When a top Al atom (originally bonded to 3 O and 3 F) carrying 3 HCOO (the surface has 3 F fewer) on F-terminated α-Al₂O₃(0001) (15.3 F/nm²) (A = 1.37 nm² per surface cell) is calculated with r²SCAN+rVV10, the Bader charge of the Al atom is 2.62 e, the net Bader charge of all ligands is -2.59 e, the distance the Al atom is displaced outwards is 1.81 Å, the minimum Al-surface bond length is 1.74 Å and the no. of Al-surface bonds left is 2. When a top Al atom (originally bonded to 5 F) carrying 2 I (the surface has 2 F fewer) on non-crystalline AlF₃ (A = 1.39 nm² per surface cell) is calculated with r²SCAN+rVV10 (remark: one site of one small amorphous model), the Bader charge of the Al atom is 2.49 e, the net Bader charge of all ligands is -1.43 e, the distance the Al atom is displaced outwards is 0.13 Å, the minimum Al-surface bond length is 1.82 Å and the no. of Al-surface bonds left is 3.